First-principles data

HF attack on a GaCl₂(H₂O)-NH₂ cluster representing GaN with Ga–N bond rupture in aqueous medium, plus 3 explicit H2O, etchant conc. 1 M, route beginning with attachment of the incoming group to the metal; ωB97M-V/C-PCM//B3LYP-D4 (remark: this method missed its lab check; includes the metal's uptake of water; the metal may hold too few waters); Gibbs energy of the intermediate relative to the separated reactants (with the bond whole and a new group other than water on the metal, 25 °C) -11.1 kJ/mol; Gibbs energy of the second transition state relative to the separated reactants (Ga-N breaks and H transfer, 25 °C) 36.5 kJ/mol
the aqueous cleavage of the Si-C bond of SiF3-CH3 (a cluster model of a low-k organosilicate) by water, 1 further explicit water, in pure water, associative path; LC-ωPBE-D3(BJ)/SMD//B3LYP-D4 (remark: this method missed its lab check); Gibbs energy of the intermediate relative to the separated reactants (adduct, 25 °C) 32.8 kJ/mol; Gibbs energy of the second transition state relative to the separated reactants (Si-C breaks and 2 H transfers, 25 °C) 160.8 kJ/mol
Ga–O bond-breaking step in the wet etching of Ga₂O₃ (modeled by the Ga(OH)₂(H₂O)-OGa(OH)₂(H₂O) cluster) by CH3COOH(aq), plus 3 explicit H2O, etchant conc. 1 M, route beginning with attachment of the incoming group to the metal; LC-ωPBE-D3(BJ)/SMD//B3LYP-D4 (remark: this method missed its lab check; includes the metal's uptake of water; the metal may hold too few waters; forms with a further bridge, which can be much lower, were left out); Gibbs energy of the intermediate relative to the separated reactants (with the bond whole and a new group other than water on the metal, 25 °C) -20.4 kJ/mol; Gibbs energy of the product complex relative to the separated reactants (25 °C) -6.7 kJ/mol
aqueous cleavage of the Si-Br bond of Si(SiH3)3-Br (a cluster model of silicon after a halogen's etch) by HO2⁻ (keeping its O-O bond), microsolvated by 3 extra waters, 1 mol/L etchant, associative route; ωB97M-V/C-PCM//B3LYP-D4 (remark: this method missed its lab check); Gibbs energy of the intermediate relative to the separated reactants (adduct, 25 °C) -81.3 kJ/mol